compound	space group	system	functional	average Mössbauer isomer shift (IS) referenced to iridium metal [mm/s]
Ni₂Rh₂Ir₅	C2/m	193Ir Mössbauer spectroscopy	r2SCAN	0.47